1. a-InZnO (In:Zn = 1:3), O atom (of a hydroxyl; neighbours Zn at 2.05 Å (which has 4 O), Zn at 2.09 Å (4 O), Zn at 2.13 Å (5 O); H at 0.968 Å; 0.97 Å from the defect) at interstitial H (charge +1; as a hydroxyl; nearest metals Zn at 2.3 Å, Zn at 2.4 Å, Zn at 2.5 Å, Zn at 2.6 Å and Zn at 2.7 Å), 1 eV broadening, energy scale calibrated to ZnO's measured peak: r2SCAN with half a core hole (remark: not checked against measurements; a learned potential made the glass) X-ray absorption cross-section σ at O K-edge peak 1 of 2 0.99 Mb, O K-edge XANES peak height (absolute cross section, 2nd of 2 peaks) 1.16 Mb
2. beta-Si3N4 (space group P63/m), P on N's site, on the N site with 3 Si neighbours at a mean 1.73 Å, net spin 1 μB at charge +1 and 0 μB at charge 0, in a metastable form at charge 0: DD-r2SCAN + one-dimensional multiphonon theory with HSE06 coupling (remark: one charge is never the lowest (negative U); such values missed their lab check badly, and real capture can be far faster) hole-capture cross section of the 0 charge state at room temperature, direct multiphonon process 2.7e-21 cm²
3. amorphous SiO₂ surface with 4.1 fluorine atoms per square nanometer, etch step (*O)SiF3 + CF2(g) → SiF3-CF2-*O (CF2 inserting into the Si-O back bond; once the site has reacted with 1 HF), at a site with one Si that starts bonded to F at 1.56, F at 1.57, F at 1.57 and O at 1.61 Å, whose 1.61 Å bond breaks, 1.45 nm² cell: HSE06-D3(BJ)//r2SCAN+rVV10 with a CCSD(T) cluster correction (remark: not checked against measurements; one patch of a glass that a learned potential made; one site of one small amorphous model; the surface is metastable, as it has a lower form) ΔE_ads prior to reaction (< 0 when bound) -0.16 eV, E_rxn (product minus isolated reactants) -0.64 eV
4. CH₂C(O)O + O → CHC(O)O + OH reaction with all species adsorbed on Mo(321): rev-vdW-DF2 length of the breaking C-H bond in the transition state 1.54 angstrom, forming H-O bond distance at the TS 1.24 angstrom, abs(ν_imag) at the TS, rigid slab 1469 cm⁻¹, q_Bader(ads) at the TS -2.36 e, zero-point vibrational energy correction to the forward reaction barrier -0.12 eV
5. gas-phase dissociative electron attachment e⁻ + MoCl4(OiPr) → MoCl4 + OiPr⁻: PBE0-D3(BJ)//ωB97X-D3(BJ) (remark: not checked against measurements) 0 K thermochemical threshold energy 0.70 eV
6. dissociative electron attachment to gas-phase HfF₂Cl₂ yielding HfF₂Cl⁻ + Cl: ωB97M-V//ωB97X-D3(BJ) (remark: not checked against measurements) 0 K thermochemical threshold energy 4.00 eV
7. gaseous CoCl(OH), name: chloro(hydroxo)cobalt: ωB97M-V without VV10//ωB97X-D3(BJ) μ 1.87 D
8. Rh (space group Fm-3m), Li on Rh's site at the top of the slip by 1/6[11-2] on (111): RPBE on r2SCAN geometries (remark: not checked against measurements) E_seg at the site nearest the fault plane, negative for binding -0.110 eV
9. gaseous Au(N2), name: (dinitrogen)gold: ωB97M-V//ωB97X-D3(BJ) Au 6s component of the MO hosting the attached electron after geometry relaxation of the anion 100 %, rms radius of the anion orbital holding the extra electron after geometry relaxation 2.0 angstrom
10. bare TiN(100) surface, reaction Mo(PhEt)2 → C16H19Mo* + H* (by C-H scission, on the surface's metal atoms; Mo(PhEt)2 = bis(ethylbenzene)molybdenum) at a full inhibitor layer of butylphosphonic acid (bound by BuPO3H2 → PC4H10O3* + ½ H2; 5.6 per nm²), less one molecule per cell,, 1.78 nm² cell, gas at 10 Pa: transition-state theory on rev-vdW-DF2//r2SCAN+rVV10 (remark: not checked against measurements; from a constrained structure, not a true saddle; with estimated vibrations) base-10 logarithm of the reactive sticking coefficient, 250 °C -35.7
11. the gas-phase dissociative electron attachment e⁻ + SnCl2(OH)2 → SnCl2(OH)⁻ + OH: PBE0-D3(BJ)//ωB97X-D3(BJ) (remark: not checked against measurements) 0 K thermochemical threshold energy -0.21 eV
12. an adlayer of iPr-dad on Co(0001), 1.33 nm² cell, iPr-dad: 1,4-diisopropyl-1,4-diazabutadiene: rev-vdW-DF2 (remark: a forced packing, past saturation) surface work function at 3.0 adsorbates/nm² 3.05 eV, average net Bader charge on each adsorbate at 3.0 nm^-2 -0.82 e
13. Tl-doped Si (Fd-3m, 7.7×10²⁰ cm⁻³, 1.56 at.% substitutional Tl), periodic array of neutral dopants, at the undoped r2SCAN lattice, no spin-orbit coupling: DFT (r2SCAN) (remark: the same calculation in HSE06 missed its lab check) calculated doping-induced band gap change between the host-like band edges -0.187 eV
14. extra Na atom in phosphosilicate glass with one P to eight Si, charge +1, mean over cells: PBEsol on r2SCAN geometries (remark: not checked against measurements; the glass is a bond-switching model) migration barrier over 10 Å from the lowest-energy site 0.87 eV
15. aqueous cleavage of the Si-H bond of Si(AsH2)(SiH3)(OH)-H (a cluster model of silicon with arsenic) by F⁻, 3 further explicit waters, etchant at 1 mol/L, associative path: LC-ωPBE-D3(BJ)/SMD//B3LYP-D4 (remark: this method missed its lab check; in ωB97M-V/SMD it lies below a neighboring minimum, so is no barrier from that side) G_rel of the 3rd TS (H transfer, T = 25 °C, zero at separated reactants) 66.9 kJ mol⁻¹
16. surface reaction CH₂C_ads → CHC_ads + H_ads on NiAl(110), Al/Ni termination: optB88-vdW//rev-vdW-DF2 (remark: the same calculation in rev-vdW-DF2 missed its lab check) activation energy from the adsorbed reactant 0.93 eV
17. [In(H₂O)₆]³⁺ + NO₃⁻ ⇌ [In(NO₃)(H₂O)₅]²⁺ + H₂O in water, ligand, in any protonation state: nitrate: r2SCAN-D4/SMD//B3LYP-D4 with 12 explicit outer waters (remark: the same calculation in ωB97M-V/SMD missed its lab check; the method's mean absolute error on like measurements is 1.9 log units) log10 K_assoc at T = 25 °C -0.9
18. an isolated pair of neutral Cu and Ag atoms, lowest electronic state found, relative to the separate atoms: scalar-relativistic ωB97M-V (remark: not checked against measurements) energy relative to the separated atoms at R = 1.3 Å 37.44 eV, energy relative to the separated atoms at R = 1.4 Å 23.25 eV, energy relative to the separated atoms at R = 1.5 Å 14.07 eV, energy relative to the separated atoms at R = 1.6 Å 8.141 eV, energy relative to the separated atoms at R = 1.8 Å 1.836 eV, energy relative to the separated atoms at R = 2 Å -0.722 eV
19. S adatom on CsCl-type IrAl(110), one per surface cell, 101 Å² surface cell: DFT (r2SCAN) mean Al-S bond length between added atoms and substrate 2.24 angstrom, mean Ir-S bond length between added atoms and substrate 2.40 angstrom
20. the gas-phase dissociative ionization e⁻ + AlMe3 → AlMe2⁺ + CH3 + 2 e⁻: PBE0-D3(BJ)//ωB97X-D3(BJ) (remark: not checked against measurements) 0 K thermochemical threshold energy 9.58 eV
21. the gas-phase abstraction TiI4 + H → TiI3 + HI: ωB97M-V//ωB97X-D3(BJ) (remark: this method missed its lab check on transition metals' reaction enthalpies) enthalpy of reaction at 298 K -101.5 kJ mol⁻¹, ΔG_r at 1 bar and 100 °C -125.8 kJ mol⁻¹, ΔG_r at 1 bar and 200 °C -132.6 kJ mol⁻¹, ΔG_r at 1 bar and 300 °C -139.1 kJ mol⁻¹, ΔG_r at 1 bar and 400 °C -145.6 kJ mol⁻¹
22. the gas-phase reaction InMe2(dmp) + NH3 → InMe(NH2)(dmp) + CH4, dmp: 3-dimethylaminopropyl: PBE0-D3(BJ) magnitude of the imaginary frequency at the transition state 1406 cm⁻¹, N-H distance of the breaking bond at the TS 1.266 angstrom, In-C distance of the breaking bond at the TS 2.567 angstrom, transition-state C-H bond length (bond being formed) 1.473 angstrom, transition-state In-N bond length (bond being formed) 2.236 angstrom
23. amorphous Ga-Zn oxide (Ga:Zn = 5:1), Ga atom (neighbours O at 1.83, 1.84, 1.85 and 1.91 Å; H at 1.94 Å; nearest metal Zn at 2.90 Å; 1.94 Å from the defect) at interstitial H (charge 0; as H on metal; nearest metals Zn at 1.9 Å, Ga at 1.9 Å, Ga at 2.2 Å, Ga at 2.9 Å and Zn at 2.9 Å): HSE06 on r2SCAN geometries (remark: a learned potential made the glass; this form is never the stable one in HSE06) site-projected s spin magnetisation (PAW sphere) -0.004 electrons, p-orbital spin population in the atom's PAW sphere 0.002 electrons, d-projected spin population within the atomic PAW sphere 0.015 electrons
24. 4H-SiC (space group P63mc), interstitial Au, net spin 1 μB at charge 0 and 0 μB at charge -1, in a metastable form at charge 0: DD-r2SCAN (remark: one charge is never the lowest (negative U); such values missed their lab check) luminescence band width at 0 K for capture of an electron by the defect with charge 0 0.35 eV, spectral width of the emission at T = 0 K (h⁺ capture, initial q = -1) 0.37 eV
25. reaction Ni(tmeda)Cl2(g) + 2/3 Si3H8(g) → NiSi(s) + tmeda(g) + SiCl2(g) + 8/3 H2(g), tmeda: tetramethylethylenediamine: ωB97M(2) with measured sublimation enthalpies and rev-vdW-DF2's formation energy of the solid (remark: the same calculation in ωB97M-V missed its lab check) heat of reaction at 298 K (ΔH) -0.01 eV
26. a-InGaO (In:Ga = 2:1), O atom (neighbours Ga at 2.01 Å (which has 4 O), In at 2.08 Å (5 O), In at 2.22 Å (6 O), In at 2.31 Å (6 O); 3.12 Å from the defect) at an O vacancy (charge +1; the missing O was bonded to 2 In and 1 Ga; nearest metals Ga at 1.9 Å, In at 2.0 Å, In at 2.7 Å, In at 3.3 Å and In at 3.5 Å): DFT (r2SCAN) (remark: not checked against measurements; a learned potential made the glass; it may ionize in a larger cell; this form is never the stable one in HSE06) ¹⁷O isotropic hyperfine coupling constant -43.3 MHz, ¹⁷O hyperfine coupling A_xx (smallest-magnitude principal value) -34.1 MHz, principal ¹⁷O HFCC (middle in magnitude) -34.4 MHz, principal value of A(¹⁷O) with the largest magnitude -61.6 MHz
27. elementary step O₂* → 2 O* on CoAl(110) with mixed Al/Co termination: harmonic transition-state theory on rev-vdW-DF2 (remark: this method missed its lab check on barriers; it probably has a faster way to split) log10 k_f(200 °C) in s⁻¹ 12.9, log10 k_f(300 °C) in s⁻¹ 13.0, log10 k_f(400 °C) in s⁻¹ 13.0, log10(k_rev/s⁻¹) at 300 °C, per site at unit coverages -22.7, log10 of the reactive sticking coefficient at 300 °C 0.0
28. AlCl₃ on the fluorinated (111) surface of bixbyite Y₂O₃ carrying 9.3 F atoms per nm², coverage 0.52 per nm², intact: r2SCAN+rVV10 (remark: one of several forms of this termination) E_def,surf 0.58 eV, adsorbate strain energy (distortion/interaction analysis) 0.66 eV, interaction energy of the deformed adsorbate and surface -4.53 eV, nonlocal vdW term of the adsorption energy -0.36 eV, zero-point vibrational energy difference upon adsorption 0.04 eV, highest-frequency harmonic mode of the adsorbate 762 cm⁻¹
29. the reaction Ru(acac)3* → Ru(acac)2* + acac* on Ru(0001) precovered with 5.0 H per nm², 1.59 nm² cell, acac: acetylacetonate: r2SCAN+rVV10//rev-vdW-DF2 (remark: the same calculation in rev-vdW-DF2 missed its lab check on clean surfaces' barriers; the search may have missed a lower arrangement of the layer; DFT didn't follow the whole path; the clean surface's value is doubtful) transition-state energy relative to that on the clean surface, both referenced to the gas phase 0.19 eV
30. H/Si(001)-(2×1) surface subjected to −3.0% in-plane biaxial strain, neutral Sn atom on Si's site, 2.22 nm² cell: r2SCAN+rVV10 mean length of the Sn atom's bonds to the host (in the sixth atomic layer) 2.50 Å, mean length of the Sn atom's bonds to the host (in the ninth atomic layer) 2.50 Å
31. one H2O molecule on free-standing monolayer h-BN with a four-atom hole (one N and its three neighbours) whose 6 rim atoms are replaced by O, at the transition state for passing through: r2SCAN+rVV10 out-of-plane distance of the mass center from the middle plane of the sheet 0.01 angstrom, lateral center-of-mass offset from the defect center 0.03 angstrom, acute angle between the line from the molecule's O to the mean of its H and the sheet's normal 89 degrees, Bader charge q of the molecule -0.03 e, smallest separation between hydrogen in the molecule and oxygen in the sheet 1.86 angstrom, shortest distance from the molecule's O to the sheet's O 2.53 Å
32. dissociation of adsorbed SiH₂N(CH₃)₂ into adsorbed N(CH₃)₂ and SiH₂ on the Si-terminated NbSi₂(101̄2) surface: harmonic transition-state theory on RPBE//rev-vdW-DF2 (remark: the barrier may be too low, as DFT didn't follow the whole path) log10 k_f(200 °C) in s⁻¹ 8.0, log10 k_f(300 °C) in s⁻¹ 8.9, log10 k_f(400 °C) in s⁻¹ 9.5, log10(k_rev/s⁻¹) at 300 °C, per site at unit coverages 7.7